{"formula": "monoclinic hafnium niobium germanide (Hf15NbGe16)", "sg": "Cm", "xc": "a learned potential, Reuss's bound at 300 K, on a structure that the potential relaxed and DFT didn't", "Reuss bulk modulus at 300 K from a machine-learning interatomic potential [GPa]": 137.3}
{"formula": "tetragonal Cd9Te7Se2", "sg": "P-4m2", "xc": "a learned potential, Reuss's bound at 300 K, on a structure that the potential relaxed and DFT didn't", "Reuss bulk modulus at 300 K from a machine-learning interatomic potential [GPa]": 37.8}
{"formula": "cubic ruthenium iridium silicide (Ru15IrSi16)", "sg": "Fm-3m", "xc": "a learned potential, Reuss's bound at 300 K, on a structure that the potential relaxed and DFT didn't", "Reuss bulk modulus at 300 K from a machine-learning interatomic potential [GPa]": 266.5}